compound & space group & system & functional & result & measured \\
\hline
GaAlSb2 & I-42d & - & G₀W₀@r2SCAN & calculated E$_g$ (G0W0) 1.56 eV & - \\
ScCoC2 & P4/nmm & - & r2SCAN+rVV10 & mean atomic volume 10 Å^3/atom & - \\
Ga$_{16}$Al$_{16}$As$_{31}$N & Fmm2 & (131) surface & r2SCAN meta-GGA & specific surface energy 0.9 J/m^2 & - \\
barium ditelluride & I4/mcm & - & optB88-vdW & calculated direct band gap 1.18 eV; calculated band gap with SOC 0.38 eV & - \\
Cu$_2$ZnSiTe$_2$S$_2$ & C2 & (100) surface & band alignment (HSE06, as a correction to r2SCAN+rVV10) & energy difference E$_C$ − E(H⁺/H₂) at pH 7 (HSE06, vacuum scale) 0.83 eV; OER driving force of photogenerated holes at pH 7 from HSE06 -0.23 eV; limiting overpotential available for splitting neutral water on the most stable crystal face at the HSE06 level -0.23 eV & - \\
MgHgSn$_2$P$_4$ & I$\bar{4}$ & - & the study of doping limits (r2SCAN+rVV10, against HSE06's band edges) & n-type doping limit below the conduction band minimum -0.269 eV; p-type Fermi level limit above E$_v$ 0.61 eV & - \\
HfTa$_{11}$Si$_{24}$ & C2 & - & r2SCAN meta-GGA & mean atomic volume 15 Å^3/atom & - \\
Ce$_3$Zr$_5$O$_{16}$ & C222 & - & r2SCANh & magnetic moment per atom 0.0 μB per atom & - \\
Bi$_6$SeO$_{12}$ & R$\bar{3}$ & - & HSE06 hybrid DFT & calculated bandgap energy 3.0 eV & - \\
AgCuHgGeTe$_4$ & I$\bar{4}$ & - & r2SCAN meta-GGA & E$_{form}$ -0.1 eV/atom & - \\
bridgmanite (magnesium metasilicate) & Pnma & - & r2SCAN meta-GGA & calculated bandgap energy 6.9 eV & MgSiO3 (enstatite, Pbca): band gap 8.8 eV (300 K, normal-incidence specular reflectance) \\
Sb$_2$TeSe$_2$ & R$\bar{3}$m & neutral missing Sb atom & r2SCAN+rVV10 & M$_{tot}$(with vacancy) − M$_{tot}$(pristine) 0.00 μB & - \\